Computed values

compound, symmetry, system, functional, remark, result
RuNiAl2, P4/mmm, -, r2SCAN-L, -, average DOS within approximately ±0.4 eV of the Fermi level 0.273 states/eV per atom
Sn2SSe3, Pmn21, -, r2SCAN+D3(BJ), -, lattice parameter a 3.785 angstrom; b lattice parameter 6.548 angstrom; c-axis length 12.36 angstrom
iridium nickel antimonide IrNi2Sb6, "P-31m, No. 162", -, PBEsol, -, "C33 146.2 GPa; C44 87.58 GPa; ν (Hill average) 0.243; polycrystalline longitudinal elastic wave velocity vl 4.720 km/s; speed of sound (shear waves, polycrystal) 2.752 km/s; Debye characteristic temperature from elastic data 328.4 K"
CaCo2SiP, "I4mm, No. 107", "(100) face, 5.7 Å film", LDA, -, work function φ 4.2 eV
barium calcium fluoride Ba3CaF8, "I4/mmm, No. 139", "neutral Ca-on-Ba antisite (site 1 of 2), 24-atom cell, from the pure elements", PBEsol, doubtful: it relaxed to a cell whose proportions differ from the given one's by over 8%, formation energy E_f 0.3 eV
palladium tin antimonide Pd2Sn4Sb, "R-3m, No. 166", -, PBEsol, -, lowest ω_opt(Γ) (< 0 if imaginary) 38.37 cm⁻¹
strontium magnesium palladium germanide SrMgPdGe2, "I-4m2, No. 119", -, MACE-MPA-0 (machine-learned potential), -, bulk elastic modulus 60 GPa
ZrSnSe2S2, "P-4, No. 81", "neutral Sn vacancy (next to 4 S), 24-atom cell, from the pure elements", PBEsol, -, formation energy E_f 2.1 eV